{"formula": "HCl adsorbed on Ru(0001) precovered with 9.8 O per nm²", "case": "1.02 nm² cell", "xc": "rev-vdW-DF2", "remark": "this method missed its lab check on clean surfaces", "adsorption energy (negative if bound) [eV]": -0.64}
{"formula": "Si2H6 adsorbed at the bare (10-10) facet of GaN", "case": "adsorbed without dissociation, 1.01/nm²", "xc": "HSE06-D3//r2SCAN+rVV10", "remark": "not checked against measurements; at best metastable, as a reacted form is lower in r2SCAN+rVV10", "adsorption energy (negative if bound) [eV]": -0.92}